DFT results

| crystal | space group | theory | result |
|---|---|---|---|
| Cu2AlSi2 | P-3m1 | r2SCAN | softest optical mode frequency at q = 0 (negative if unstable) -65.27 1/cm |
| Ga3Al5As4P4 | R3m | PET-OMAD-S (machine-learned potential) | softest optical mode frequency at q = 0 (negative if unstable) 34.68 1/cm; average lattice thermal conductivity at room temperature 23.71 W/mK; phonon thermal conductivity perpendicular to the c-axis at room temperature 28.94 W/mK; κL,c(300 K) 13.24 W/mK; mean κ_lat of the monoisotopic crystal at room temperature 23.93 W/mK |